Computed values

formula; space group; method; remark; net spin moment [μB/atom]
Na3AgGaVO4; R3m; r²SCAN; -; 0.00
Ta2CN; R3m; r²SCAN; -; 0.00
CoTi4I3; Amm2; r²SCAN; the magnetic order is undecided; 0.39
Sr7Ru3O13; P4/mmm; r²SCAN; the magnetic order is undecided; 0.26
SnC2H6F2; P2_1/c; r2SCAN+rVV10; -; 0.00
BaLa2S4; I-42d; r²SCAN; -; 0.00
Nd14Bi6O15; P-4m2; r2SCAN+rVV10; 4f moments left out; 0.00
V3Os5CuGe; R3m; r²SCAN; -; 0.00
Cr2SnO6; P4_2/mnm; r2SCAN+U; -; 0.44
ordered Sn0.125Ge0.5Si0.375; I-42m; r²SCAN; -; 0.00
LaCu3Au2; P6/mmm; r²SCAN; -; 0.00
HfS; I41md; r²SCAN; -; 0.00
ordered Ta0.25Nb0.75S2; P-6m2; vdW-DF-cx; -; 0.00
CsGaAlTaO6; I4_1/a; HSE; -; 0.00
MoBO3; R-3c; HSE; -; 0.00
Mg2IrSn; P42/mnm; r2SCAN+rVV10; -; 0.00
Li5MgZnAs3; P6_3mc; r²SCAN; -; 0.00
TlBi3Te2I6; P-1; r2SCAN+rVV10; -; 0.00
Rb3TlRe4Te10; R3; r2SCAN+rVV10; -; 0.00
ScZr2TaO8; P-1; r²SCAN; -; 0.00
InMo3Re3Se8; R3; r2SCAN+rVV10; -; 0.00
Tl2CaS2; R-3m; rev-vdW-DF2; -; 0.00
Mg2HgZnSb4; Pc; r²SCAN; -; 0.00
Ca2Sc3N4; R-3m; r²SCAN; -; 0.00
Y6BeI12; P-1; r²SCAN; -; 0.00
Sc2CO; R-3m; r2SCAN+rVV10; -; 0.00
CsK2Fe8Te8; Cm; r²SCAN; -; 0.00
Mo3Te2Se4; C2/c; r2SCAN+rVV10; -; 0.00
TmHf3B8; P6/mmm; r²SCAN; 4f moments left out; 0.00
Zn3Be2S5; I-4m2; HSE; -; 0.00
InGaAl2Bi3As; Pmm2; r²SCAN; -; 0.00
Ba4Ca2Si6O12(CN2)3N2; P-1; PBE0; -; 0.00